{"compound": "aqueous Si–N bond cleavage in SiF3-NHSiH3 (Si3N4 cluster model) by H2O with the assistance of H3PO4", "system": "3 additional explicit water molecules, 1 M etchant, associative mechanism", "method": "r2SCAN-D4/SMD//B3LYP-D4", "remark": "this method missed its lab check; in ωB97M-V/SMD it lies below a neighboring minimum, so is no barrier from that side", "Gibbs energy of the fourth transition state relative to the separated reactants (H transfer, 25 °C) [kJ/mol]": -40.3}
{"compound": "the aqueous cleavage of the Si-N bond of Si(NH2)(OH)2-N(SiH3)2 (a cluster model of silicon nitride) by HF2⁻", "system": "3 further explicit waters, etchant at 1 mol/L, associative path", "method": "ωB97M-V/SMD//B3LYP-D4", "remark": "this method missed its lab check", "Gibbs energy of the fourth transition state relative to the separated reactants (Si-N breaks, 25 °C) [kJ/mol]": 36.1, "Gibbs energy of the product complex relative to the separated reactants (25 °C) [kJ/mol]": -50.3}
{"compound": "the aqueous oxidation of the Ge-H bond of GeF3-H by HO2⁻", "system": "3 further explicit waters, etchant at 1 mol/L, multistep oxidation", "method": "LC-ωPBE-D3(BJ)/SMD//B3LYP-D4", "remark": "this method missed its lab check", "Gibbs energy of the fourth transition state relative to the separated reactants (2 H transfers, 25 °C) [kJ/mol]": -8.2, "Gibbs energy of the fourth intermediate relative to the separated reactants (adduct, 25 °C) [kJ/mol]": -12.4, "Gibbs energy of the fifth transition state relative to the separated reactants (H-O forms, Ge-H breaks and O-O breaks, 25 °C) [kJ/mol]": 58.8, "Gibbs energy of the product complex relative to the separated reactants (25 °C) [kJ/mol]": -457.5}
{"compound": "aqueous-phase hydrolysis of the Si-O linkage by H3O⁺ in the Si(OH)F2-OSiH3 cluster representing SiO2", "system": "3 additional explicit water molecules, 1 M etchant, associative mechanism", "method": "DLPNO-CCSD(T)/CBS//B3LYP-D4 plus ωB97M-V/SMD solvation", "remark": "this method missed its lab check; probably too high, as the hydronium must stay beside the bond", "Gibbs energy of the fourth transition state relative to the separated reactants (Si-O breaks and H transfer, 25 °C) [kJ/mol]": 79.3, "Gibbs energy of the product complex relative to the separated reactants (25 °C) [kJ/mol]": 56.2}
{"compound": "Si-N bond breaking in silicon nitride (modeled by the cluster Si(NH2)3-NH2) by an aqueous etchant of HF plus H3PO4", "system": "1 M pre-complexed etchant, +3 explicit H2O, associative route", "method": "LC-ωPBE-D3(BJ)/SMD//B3LYP-D4", "remark": "this method missed its lab check", "Gibbs energy of the fourth transition state relative to the separated reactants (Si-N breaks, 25 °C) [kJ/mol]": -109.5, "Gibbs energy of the product complex relative to the separated reactants (25 °C) [kJ/mol]": -167.4}
{"compound": "the aqueous cleavage of the Si-N bond of Si(NH2)3-N(SiH3)2 (a cluster model of silicon nitride) by water (helped by H3PO4)", "system": "3 further explicit waters, etchant at 1 mol/L, associative path", "method": "PBE0-D3(BJ)/SMD//B3LYP-D4", "remark": "this method missed its lab check", "Gibbs energy of the fourth transition state relative to the separated reactants (Si-O forms and H transfer, 25 °C) [kJ/mol]": -11.7, "Gibbs energy of the fourth intermediate relative to the separated reactants (adduct, 25 °C) [kJ/mol]": -81.0, "Gibbs energy of the fifth transition state relative to the separated reactants (H transfer, 25 °C) [kJ/mol]": -48.6, "Gibbs energy of the fifth intermediate relative to the separated reactants (adduct, 25 °C) [kJ/mol]": -51.2, "Gibbs energy of the sixth transition state relative to the separated reactants (Si-N breaks, 25 °C) [kJ/mol]": -19.4, "Gibbs energy of the product complex relative to the separated reactants (25 °C) [kJ/mol]": -92.0}
{"compound": "Si–H bond oxidation in Si(OH)F2-H by aqueous peracetic acid (PAA)", "system": "3 additional explicit water molecules, 1 M etchant, stepwise oxidation", "method": "ωB97M-V/SMD//B3LYP-D4", "remark": "this method missed its lab check; probably too high, as this functional overestimates saddles with a long O-O bond", "Gibbs energy of the fourth transition state relative to the separated reactants (H-O forms, Si-H breaks and O-O breaks, 25 °C) [kJ/mol]": 85.0}
{"compound": "aqueous cleavage of the Si-O bond of Si(OH)3-OAs(OH)2 (a cluster model of arsenic-doped oxide) by HF with H3O⁺", "system": "1 M pre-complexed etchant, +3 explicit H2O, associative route", "method": "PBE0-D3(BJ)/SMD//B3LYP-D4", "remark": "this method missed its lab check", "Gibbs energy of the fourth transition state relative to the separated reactants (Si-O breaks, 25 °C) [kJ/mol]": 24.8, "Gibbs energy of the product complex relative to the separated reactants (25 °C) [kJ/mol]": -14.4}
{"compound": "aqueous cleavage of the Si-F bond of SiF3-F by HO2⁻ (keeping its O-O bond)", "system": "3 additional explicit water molecules, 1 M etchant, associative mechanism", "method": "LC-ωPBE-D3(BJ)/SMD//B3LYP-D4", "remark": "this method missed its lab check", "Gibbs energy of the fourth transition state relative to the separated reactants (Si-F breaks and 3 H transfers, 25 °C) [kJ/mol]": -35.4, "Gibbs energy of the product complex relative to the separated reactants (25 °C) [kJ/mol]": -65.3}
{"compound": "aqueous-phase Si–O hydrolysis of SiF3-OGe(OH)3, a cluster mimicking the oxide on SiGe, with H3O⁺ as the acid", "system": "3 additional explicit water molecules, 1 M etchant, associative mechanism", "method": "ωB97M-V/SMD//B3LYP-D4", "remark": "this method missed its lab check; probably too high, as the hydronium must stay beside the bond", "Gibbs energy of the fourth transition state relative to the separated reactants (Si-O breaks, 25 °C) [kJ/mol]": 57.9, "Gibbs energy of the product complex relative to the separated reactants (25 °C) [kJ/mol]": 51.0}
{"compound": "aqueous etch step in which acetic acid breaks the In-P bond of the InP model cluster In(OH)2(H2O)-PH2", "system": "pathway with the entering group first bound to the metal, at 1 M etchant with 3 more explicit waters", "method": "LC-ωPBE-D3(BJ)/SMD//B3LYP-D4", "remark": "this method missed its lab check; in ωB97M-V/SMD it lies below a neighboring minimum, so is no barrier from that side; includes the metal's uptake of water; the metal may hold too few waters", "Gibbs energy of the fourth transition state relative to the separated reactants (In-P breaks, 25 °C) [kJ/mol]": -3.5}
{"compound": "aqueous reaction SiF3-NHSiH3 + NH2O⁻ (Si–N scission, SiN_x cluster model)", "system": "3 additional explicit water molecules, 1 M etchant, associative mechanism", "method": "DLPNO-CCSD(T)/CBS//B3LYP-D4 plus ωB97M-V/SMD solvation", "remark": "this method missed its lab check; in ωB97M-V/SMD it lies below a neighboring minimum, so is no barrier from that side", "Gibbs energy of the fourth transition state relative to the separated reactants (H transfer, 25 °C) [kJ/mol]": -24.1, "Gibbs energy of the fifth transition state relative to the separated reactants (H transfer, 25 °C) [kJ/mol]": -39.1}
{"compound": "Si-N bond-breaking step for H-rich SiN_x:H or polysilazane (cluster model SiH(NH2)2-NHSiH3) reacting with H3PO4 in water", "system": "3 additional explicit water molecules, 1 M etchant, associative mechanism", "method": "ωB97M-V/SMD//B3LYP-D4", "remark": "this method missed its lab check; in ωB97M-V/SMD it lies below a neighboring minimum, so is no barrier from that side", "Gibbs energy of the fourth transition state relative to the separated reactants (H transfer, 25 °C) [kJ/mol]": -49.4}
{"compound": "aqueous Si–N bond cleavage in Si(NH2)3-NHSi(OH)3 (Si3N4 cluster model) by H2O with the assistance of H3PO4", "system": "3 additional explicit water molecules, 1 M etchant, associative mechanism", "method": "r2SCAN-D4/SMD//B3LYP-D4", "remark": "this method missed its lab check", "Gibbs energy of the fourth transition state relative to the separated reactants (Si-O forms, 25 °C) [kJ/mol]": -48.9, "Gibbs energy of the fourth intermediate relative to the separated reactants (adduct, 25 °C) [kJ/mol]": -84.3, "Gibbs energy of the fifth transition state relative to the separated reactants (2 H transfers, 25 °C) [kJ/mol]": -80.8, "Gibbs energy of the fifth intermediate relative to the separated reactants (adduct, 25 °C) [kJ/mol]": -107.6, "Gibbs energy of the sixth transition state relative to the separated reactants (Si-O breaks, 25 °C) [kJ/mol]": -39.4, "Gibbs energy of the sixth intermediate relative to the separated reactants (adduct, 25 °C) [kJ/mol]": -80.0}
{"compound": "breaking of the silicon–oxygen bond of SiF3-OSiH3, a cluster mimicking SiO2, by the F⁻ anion with the NH4⁺ cation in water", "system": "1 M pre-complexed etchant, +3 explicit H2O, associative route", "method": "ωB97M-V/SMD//B3LYP-D4", "remark": "this method missed its lab check", "Gibbs energy of the fourth transition state relative to the separated reactants (Si-O breaks, 25 °C) [kJ/mol]": -3.1, "Gibbs energy of the product complex relative to the separated reactants (25 °C) [kJ/mol]": -21.1}
{"compound": "aqueous-phase Si–N bond breaking by H3PO4 in silicon nitride modeled by the Si(NH2)3-NHSi(OH)3 cluster", "system": "3 additional explicit water molecules, 1 M etchant, associative mechanism", "method": "PBE0-D3(BJ)/SMD//B3LYP-D4", "remark": "this method missed its lab check", "Gibbs energy of the fourth transition state relative to the separated reactants (Si-N breaks, 25 °C) [kJ/mol]": -39.6, "Gibbs energy of the product complex relative to the separated reactants (25 °C) [kJ/mol]": -58.8}
{"compound": "aqueous cleavage of the Si-N bond of Si(SiH3)(NH2)2-NHSiH3 (a cluster model of silicon-rich nitride) by water", "system": "extra explicit H2O: 3, medium: pure water, mechanism: associative", "method": "r2SCAN-D4/SMD//B3LYP-D4", "remark": "this method missed its lab check", "Gibbs energy of the fourth transition state relative to the separated reactants (Si-N breaks, 25 °C) [kJ/mol]": 8.5, "Gibbs energy of the product complex relative to the separated reactants (25 °C) [kJ/mol]": -43.3}
{"compound": "splitting of the Si–O linkage of Si(NH2)2(OH)-OSiH3 (a molecular model of silicon oxynitride) by HF acting with the H3O⁺ cation in aqueous media", "system": "1 M pre-complexed etchant, +3 explicit H2O, associative route", "method": "ωB97M-V/SMD//B3LYP-D4", "remark": "this method missed its lab check; in ωB97M-V/SMD it lies below a neighboring minimum, so is no barrier from that side", "Gibbs energy of the fourth transition state relative to the separated reactants (2 H transfers, 25 °C) [kJ/mol]": -82.9, "Gibbs energy of the fifth transition state relative to the separated reactants (H transfer, 25 °C) [kJ/mol]": -85.2}
{"compound": "cleavage of the Ge-N bond by aqueous F⁻ in the Ge(OH)3-NHGe(OH)3 cluster model of an oxidized Ge nitride surface", "system": "3 additional explicit water molecules, 1 M etchant, associative mechanism", "method": "ωB97M-V/C-PCM//B3LYP-D4", "remark": "this method missed its lab check", "Gibbs energy of the fourth transition state relative to the separated reactants (Ge-N breaks, 25 °C) [kJ/mol]": 21.6, "Gibbs energy of the product complex relative to the separated reactants (25 °C) [kJ/mol]": -25.3}
{"compound": "hydrolysis of the Si–O bond in the SiO2 cluster model Si(OH)2F-OSiH3 by H2O in aqueous solution", "system": "extra explicit H2O: 3, medium: pure water, mechanism: associative", "method": "ωB97M-V/C-PCM//B3LYP-D4", "remark": "this method missed its lab check", "Gibbs energy of the fourth transition state relative to the separated reactants (Si-O breaks, 25 °C) [kJ/mol]": 55.2, "Gibbs energy of the product complex relative to the separated reactants (25 °C) [kJ/mol]": 23.5}
{"compound": "the aqueous cleavage of the Si-N bond of Si(NH2)3-N(SiH3)2 (a cluster model of silicon nitride) by acid hydrolysis with H3O⁺", "system": "3 further explicit waters, etchant at 1 mol/L, associative path", "method": "DLPNO-CCSD(T)/CBS//B3LYP-D4 plus ωB97M-V/SMD solvation", "remark": "this method missed its lab check; in ωB97M-V/SMD it lies below a neighboring minimum, so is no barrier from that side", "Gibbs energy of the fourth transition state relative to the separated reactants (H transfer, 25 °C) [kJ/mol]": -14.6}
{"compound": "aqueous cleavage of the Si-O bond of Si(CH(CH3)2)(OH)2-OSiH3 (a cluster model of a low-k film or a silane's monolayer) by HF with H3O⁺", "system": "1 M pre-complexed etchant, +3 explicit H2O, associative route", "method": "ωB97M-V/C-PCM//B3LYP-D4", "remark": "this method missed its lab check; in ωB97M-V/SMD it lies below a neighboring minimum, so is no barrier from that side", "Gibbs energy of the fourth transition state relative to the separated reactants (Si-O breaks, 25 °C) [kJ/mol]": 36.9}
{"compound": "attack by two HF(aq) on the SiN_x model cluster SiF3-NHSiH3 with rupture of the Si–N bond", "system": "1 M pre-complexed etchant, +3 explicit H2O, associative route", "method": "DLPNO-CCSD(T)/CBS//B3LYP-D4 plus ωB97M-V/SMD solvation", "remark": "this method missed its lab check; no saddle was found, so a constrained structure stands in for it", "Gibbs energy of the fourth transition state relative to the separated reactants (Si-N breaks, 25 °C) [kJ/mol]": -19.2}
{"compound": "the aqueous cleavage of the Si-Ge bond of SiH(GeH3)(OH)-GeH3 (a cluster model of SiGe) by HF2⁻", "system": "3 further explicit waters, etchant at 1 mol/L, associative path", "method": "PBE0-D3(BJ)/SMD//B3LYP-D4", "remark": "this method missed its lab check; in ωB97M-V/SMD it lies below a neighboring minimum, so is no barrier from that side", "Gibbs energy of the fourth transition state relative to the separated reactants (H transfer, 25 °C) [kJ/mol]": 37.9}
{"compound": "Si-N bond breaking in silicon nitride (modeled by the cluster Si(NH2)3-N(SiH3)2) by an aqueous etchant of HF plus H3PO4", "system": "1 M pre-complexed etchant, +3 explicit H2O, associative route", "method": "LC-ωPBE-D3(BJ)/SMD//B3LYP-D4", "remark": "this method missed its lab check", "Gibbs energy of the fourth transition state relative to the separated reactants (H transfer, 25 °C) [kJ/mol]": -91.8, "Gibbs energy of the fourth intermediate relative to the separated reactants (adduct, 25 °C) [kJ/mol]": -95.3, "Gibbs energy of the fifth transition state relative to the separated reactants (Si-N breaks, 25 °C) [kJ/mol]": -71.7, "Gibbs energy of the product complex relative to the separated reactants (25 °C) [kJ/mol]": -127.8}
{"compound": "aqueous cleavage of the Si-N bond of Si(SiH3)(NH2)2-NHSiH3 (a cluster model of silicon-rich nitride) by acid hydrolysis with H3O⁺", "system": "3 additional explicit water molecules, 1 M etchant, associative mechanism", "method": "PBE0-D3(BJ)/SMD//B3LYP-D4", "remark": "this method missed its lab check; no saddle was found, so a constrained structure stands in for it", "Gibbs energy of the fourth transition state relative to the separated reactants (Si-N breaks, 25 °C) [kJ/mol]": -32.0}
{"compound": "aqueous cleavage of the Sb-O bond of Sb(OH)2-OSb(OH)2 (a cluster model of the native oxide of a III-V compound of Sb) by F⁻", "system": "3 additional explicit water molecules, 1 M etchant, associative mechanism", "method": "LC-ωPBE-D3(BJ)/SMD//B3LYP-D4", "remark": "this method missed its lab check; no saddle was found, so a constrained structure stands in for it; in ωB97M-V/SMD it lies below a neighboring minimum, so is no barrier from that side", "Gibbs energy of the fourth transition state relative to the separated reactants (Sb-O breaks, 25 °C) [kJ/mol]": 54.4}
{"compound": "aqueous-phase Si–N bond breaking by H3PO4 in silicon nitride modeled by the Si(NH2)F2-N(SiH3)2 cluster", "system": "3 additional explicit water molecules, 1 M etchant, associative mechanism", "method": "PBE0-D3(BJ)/SMD//B3LYP-D4", "remark": "this method missed its lab check", "Gibbs energy of the fourth transition state relative to the separated reactants (H transfer, 25 °C) [kJ/mol]": -18.4, "Gibbs energy of the fourth intermediate relative to the separated reactants (adduct, 25 °C) [kJ/mol]": -24.5, "Gibbs energy of the fifth transition state relative to the separated reactants (H transfer, 25 °C) [kJ/mol]": -18.6, "Gibbs energy of the fifth intermediate relative to the separated reactants (adduct, 25 °C) [kJ/mol]": -30.8, "Gibbs energy of the sixth transition state relative to the separated reactants (Si-N breaks, 25 °C) [kJ/mol]": -11.9, "Gibbs energy of the product complex relative to the separated reactants (25 °C) [kJ/mol]": -49.1}
{"compound": "the aqueous cleavage of the Si-N bond of Si(NH2)(OH)2-N(SiH3)2 (a cluster model of silicon nitride) by water (helped by H3PO4)", "system": "3 further explicit waters, etchant at 1 mol/L, associative path", "method": "LC-ωPBE-D3(BJ)/SMD//B3LYP-D4", "remark": "this method missed its lab check", "Gibbs energy of the fourth transition state relative to the separated reactants (Si-N breaks, 25 °C) [kJ/mol]": 0.5, "Gibbs energy of the product complex relative to the separated reactants (25 °C) [kJ/mol]": -34.7}
{"compound": "the aqueous cleavage of the Si-O bond of Si(NHSiH3)2(OH)-OSiH3 (a cluster model of silicon oxynitride) by HF with H3O⁺", "system": "3 further explicit waters, etchant at 1 mol/L, its parts already together, associative path", "method": "ωB97M-V/C-PCM//B3LYP-D4", "remark": "this method missed its lab check; in ωB97M-V/SMD it lies below a neighboring minimum, so is no barrier from that side", "Gibbs energy of the fourth transition state relative to the separated reactants (2 H transfers, 25 °C) [kJ/mol]": -13.0}
{"compound": "the aqueous cleavage of the Si-O bond of Si(OSiH3)F2-OSiH3 (a cluster model of SiO2) by HO2⁻ (keeping its O-O bond)", "system": "3 further explicit waters, etchant at 1 mol/L, associative path", "method": "LC-ωPBE-D3(BJ)/SMD//B3LYP-D4", "remark": "this method missed its lab check", "Gibbs energy of the fourth transition state relative to the separated reactants (Si-O breaks, 25 °C) [kJ/mol]": 13.8, "Gibbs energy of the product complex relative to the separated reactants (25 °C) [kJ/mol]": -19.3}
{"compound": "aqueous Si-O scission with H3PO4 as the etching species (SiF3-OSi(OH)3 cluster for SiO2)", "system": "3 additional explicit water molecules, 1 M etchant, associative mechanism", "method": "ωB97M-V/SMD//B3LYP-D4", "remark": "this method missed its lab check", "Gibbs energy of the fourth transition state relative to the separated reactants (H transfer, 25 °C) [kJ/mol]": 40.2, "Gibbs energy of the fourth intermediate relative to the separated reactants (adduct, 25 °C) [kJ/mol]": 36.3, "Gibbs energy of the fifth transition state relative to the separated reactants (Si-O breaks, 25 °C) [kJ/mol]": 40.8, "Gibbs energy of the product complex relative to the separated reactants (25 °C) [kJ/mol]": 16.1}